Calculated properties

Calculations on an orthorhombic (Pca2_1) Hf$_{0.5}$Zr$_{0.5}$O$_{2}$(001) ferroelectric capacitor with Ag(110) electrodes at zero bias (ferroelectric: ordered alloy, 8 cation layers, single domain, electrodes: FCC Ag strained to the ferroelectric, interfaces: abrupt, polarization reference: cubic fluorite) with PBEsol on r2SCAN+rVV10 geometries (remark: not checked against measurements; the electrode is strained by up to 6.8%; an electrode reconstructed) yield an out-of-plane electric field in the film (negative when opposite to the polarization) of -2.8 MV/cm.

Calculations on a shorted capacitor of polar (Pca21) Hf0.5Zr0.5O2 (001) between Ti-ended TiN(111) electrodes (8 cation planes thick, ordered alloy, rock-salt TiN strained to fit the film, abrupt single-domain model, polarization counted from cubic fluorite, with 1/6 O added for each outermost cation at its top interface, polarized away from the top interface) with TASK on r2SCAN+rVV10 geometries (remark: not checked against measurements; the film became distorted at an interface) yield an out-of-plane electric field in the film (negative when opposite to the polarization) of -3.3 MV/cm.

Calculations on an orthorhombic (Pca2_1) Hf$_{0.5}$Zr$_{0.5}$O$_{2}$(001) ferroelectric capacitor with Mo(110) electrodes at zero bias (monodomain layer 8 cation planes thick, ordered cation sublattice, -1% strain along both in-plane axes, abrupt junctions, bcc Mo strained to be commensurate with the layer, P taken as the difference from cubic fluorite) with RPBE on r2SCAN+rVV10 geometries (remark: not checked against measurements) yield an out-of-plane electric field in the film (negative when opposite to the polarization) of 1.0 MV/cm.